tetragonal CsBrF (space group P4/mmm) / r²SCAN, from the optical spectrum / plasma energy of the free electrons: 3.42 eV